Calculations on the (110) surface of Ga15PbSnSb15 (Cm) with DFT-r2SCAN yield a surface energy γ of 0.6 J/m2.